When an O atom (bonded to 1 Ga and 2 Zn; 3.05 Å from the defect) at interstitial H (charge +1; as a hydroxyl; nearest metals Zn at 2.3 Å, Zn at 2.6 Å, Zn at 2.6 Å, Zn at 2.7 Å and Ga at 2.8 Å) in amorphous InGaZnO4 is calculated with DFT-r2SCAN (remark: not checked against measurements; a learned potential made the glass; without the cell's charged background, about 0.2 eV higher per unit of positive charge; with the core hole its sign may differ), the initial-state ΔBE(O 1s) vs. the O mean in the defect-free film is -0.44 eV and the initial-state O 1s core-level binding energy shift relative to the same atom in the defect-free structure is -0.03 eV.